Computed values

Crystal; Space group; Case; Functional; Remark; Result; experiment
ZnCu4Mg; F-43m; -; DFT (PBEsol); -; K0 118 GPa; -
W3Ta2Mo; P4/mmm; -; r2SCAN meta-GGA; -; ΔHf -0.1 eV per atom; -
Au2Mn; I4/mmm; -; OFR2; -; magnetic moment 1.3 μB/atom; saturation moment per atom 1.16 μB (tetragonal, in a saturating field, field-induced ferromagnetic state, extrapolated to infinite field and 0 K, magnetization)
HfSSe; P3m1; +2% biaxial strain in the (0001) plane; HSE12s; -; theoretical Eg (direct) 2.021 eV; -
RbScTeSe; P1; -; r2SCAN meta-GGA; -; "relative permittivity εr (electronic contribution, averaged over directions) 6.330; zero-frequency electronic refractive index (directional average) 2.516"; -
LiRhNiIn; F-43m; -; HSE06 hybrid DFT; -; atomic volume 14 Å3/atom; -
Cs4Au2PBi; Amm2; -; r2SCAN meta-GGA; without LO-TO splitting; ω_max(Γ) 301 cm^-1; -
Al5CoLa; P4/mmm; -; DFT (PBEsol); without LO-TO splitting; ω_max(Γ) 377 cm^-1; -
Zn2AgLa; F-43m; using the ScAgZn2 cell parameters; LDA+SOC; -; "DOS within ~0.2 eV of EF 0.299 states/eV per atom; mean Fermi velocity ⟨vF⟩ 5.297 10⁵ m/s"; -
GaAsSiO; P4/nmm; using the CrAsSiO cell parameters; r2SCAN meta-GGA; -; lowest q = 0 optical phonon frequency ν_opt (minus sign if imaginary) -43.14 cm^-1; -
CrAu2O2; P-3m1; ε_biax = -1% in the (0001) plane; AM05; doubtful; DOS within ~0.2 eV of EF 0.526 states/eV per atom; -
TiZrBa2O6; Fm-3m; -; r2SCAN meta-GGA; -; "lowest q = 0 optical phonon frequency ν_opt (minus sign if imaginary) 120.4 cm^-1; relative permittivity εr (electronic contribution, averaged over directions) 5.127; zero-frequency electronic refractive index (directional average) 2.264; birefringence Δn (ne − no) 0.000"; -
SiI4 (silicon tetraiodide); I-42m; -; DFT-LDA; without LO-TO splitting; ω_max(Γ) 387 cm^-1; -
InZn2AgO4; I-42m; uniaxial [110] strain of -3%; DFT-LDA; without LO-TO splitting; ω_max(Γ) 580 cm^-1; -
Zr2As; I4/mmm; +1% uniaxial strain along [001]; r2SCAN meta-GGA; -; lowest q = 0 optical phonon frequency ν_opt (minus sign if imaginary) 95.19 cm^-1; -
In2Sc2Se5S; Cm; -; rVV10; -; ΔHf -1.1 eV per atom; -
LiBGeO4; I-4; -; optPBE-vdW; -; ΔHf -2.3 eV per atom; -
CdMgLi2Sb2; P-4m2; -; MACE-MPA-0 (machine-learned potential); -; K0 38 GPa; -
V4GeSn3; Amm2; -; r2SCAN meta-GGA; -; ΔHf 0.4 eV per atom; -
CsIrO2; R-3m; -; r2SCAN meta-GGA; doubtful; hole conductivity effective mass (directional harmonic mean) 1.357 mₑ; -
ZnCd2Se3; Cmc21; -; r2SCAN meta-GGA; -; "crystallographic density Dx 5.466 g/cm^3; mean nearest-neighbour (NN) spacing 2.553 Å; unit-cell parameter a 4.203 Å; lattice parameter b 22.09 Å; cell parameter along the c axis 6.900 Å; average distance from the Se site to its 4 nearest neighbors 2.591 Å"; -
WZr2S2Se4; P3m1; -; DFT-LDA; doubtful: it includes the strain energy of another functional's geometry; ΔHf -1.0 eV per atom; -
RaInO6I; P312; -; DFT (PBEsol); -; theoretical band gap Eg 2.1 eV; -
NbPdGa; P63/mmc; -; HSE06 hybrid DFT; -; ΔHf -0.5 eV per atom; -
FeB-type TiSi; Pnma; -0.8% biaxial strain in the (100) plane; PET-MAD-S 1.6 (machine-learned potential); -; "strain energy per atom 1.677 meV/atom; average in-plane stress (σxx + σyy)/2 (tensile > 0) -2.308 GPa"; -
BeAg2TiS4; I-42m; -; DD-RSH-CAM; -; theoretical Eg (direct) 2.723 eV; -
Ca4AsSeSCl; I-4m2; -; HSE06 hybrid DFT; -; theoretical Eg (direct) 2.273 eV; -
Mg4HfGe3O12; P-1; -; r2SCAN meta-GGA; -; "shear modulus (VRH average) 116.8 GPa; E_VRH 294.2 GPa; νH 0.260; polycrystalline longitudinal sound velocity 7.832 km s⁻¹; polycrystalline transverse sound velocity 4.464 km s⁻¹"; -
HgSrSi; P63/mmc; -; r2SCAN meta-GGA; -; "unit-cell parameter a 4.489 Å; cell parameter along the c axis 8.994 Å; crystallographic density Dx 6.692 g/cm^3; mean nearest-neighbour (NN) spacing 2.872 Å; distance from mercury to the closest atom in its first coordination shell 2.592 Å; maximum first-shell bond length around mercury 2.592 Å"; -
PdOsAs; F-43m; -; optB88-vdW; -; "DOS within ~0.2 eV of EF 0.464 states/eV per atom; mean Fermi velocity ⟨vF⟩ 6.820 10⁵ m/s"; -
GaTi3; I4/mmm; -; r2SCAN meta-GGA; doubtful; "c-axis Drude plasma frequency 2.264 eV; c-axis resistivity–mean free path product 25.91 10⁻¹⁶ Ω m²"; -
VHfS2Se2; C2/m; -; rVV10; -; lowest q = 0 optical phonon frequency ν_opt (minus sign if imaginary) 51.04 cm^-1; -